First-principles data

BLYP run on CrI3, sheet finished: conduction band minimum below the vacuum level = 4.54 eV
r2SCAN+rVV10 run on ordered Hf0.8Ti0.2S0.2Se1.8 (No. 8), two-dimensional crystal, 1-layer-thick film finished: conduction band minimum below the vacuum level = 5.39 eV
r²SCAN run on (001) AlNbO4 surface (No. 13), 9.7 Å thick layer finished: conduction band minimum below the vacuum level = 3.92 eV
LDA run on InBiS2 (C2/m), (010) surface, 7.4 Å film finished: conduction band minimum below the vacuum level = 4.74 eV
r²SCAN run on (11-20) ordered Cd0.5Hg0.5S0.25Te0.75 surface (No. 160), 6.7 Å thick layer finished: conduction band minimum below the vacuum level = 4.17 eV
HSE run on (100) BaAgSF surface (No. 129), 8.4 Å thick layer finished: conduction band minimum below the vacuum level = 2.10 eV
BLYP run on (001) CaFeGe2O6 surface (No. 15), 10.4 Å thick layer finished: conduction band minimum below the vacuum level = 2.88 eV
optB88-vdW run on (100) LiZnPO4 surface (No. 82), 4.7 Å thick layer finished: conduction band minimum below the vacuum level = 3.60 eV
GGA-PBEsol run on (010) SnTaNbO6 surface (No. 8), 5.8 Å thick layer finished: conduction band minimum below the vacuum level = 4.13 eV
TASK run on (010) CuSbSe surface (No. 62), 6.1 Å thick layer finished: conduction band minimum below the vacuum level = 3.94 eV
r2SCAN+D3(BJ) run on W3MoS8 (Pm), sheet, 2 layers (remark: doubtful) finished: conduction band minimum below the vacuum level = 4.13 eV
r²SCAN run on (11-20) ordered In0.25Ga0.75As0.25Sb0.75 surface (No. 160), 4.3 Å thick layer finished: conduction band minimum below the vacuum level = 3.77 eV
rev-vdW-DF2 run on W3Mo2S6Se4 (Cm), sheet, 2 layers finished: conduction band minimum below the vacuum level = 4.15 eV
r²SCAN run on Ca4N2BrI (R-3m), (11-20) surface, 3.7 Å film finished: conduction band minimum below the vacuum level = 1.61 eV
GGA-PBEsol run on (001) BaAg2GeS4 surface (No. 23), 11.9 Å thick layer finished: conduction band minimum below the vacuum level = 3.84 eV
N12 run on RhClI2, sheet finished: conduction band minimum below the vacuum level = 4.27 eV
GGA-PBEsol run on Y2OS2 (P21/c), (001) surface, 10.1 Å film finished: conduction band minimum below the vacuum level = 3.53 eV
GGA-PBEsol run on Fr3FeF6 (Fm-3m), (110) surface, 6.8 Å film finished: conduction band minimum below the vacuum level = 3.14 eV
r2SCAN+SOC run on (11-20) CaAg2S2 surface (No. 164), 4.1 Å thick layer finished: conduction band minimum below the vacuum level = 3.31 eV
HLE16 run on (11-20) FrKCl2 surface (No. 166), 7.0 Å thick layer finished: conduction band minimum below the vacuum level = 1.52 eV
r²SCAN run on Ca2CdSbBi (Cmc21), (100) surface, 9.3 Å film finished: conduction band minimum below the vacuum level = 3.40 eV
N12 run on (11-20) ordered Sr0.5Ca0.5CuP surface (No. 164), 8.0 Å thick layer finished: conduction band minimum below the vacuum level = 2.33 eV
HSE12 run on KAuC2 (P4/mmm), (110) surface, 12.0 Å film finished: conduction band minimum below the vacuum level = 2.60 eV
HISS run on (001) ZrSnO4 surface (No. 15), 7.6 Å thick layer finished: conduction band minimum below the vacuum level = 3.13 eV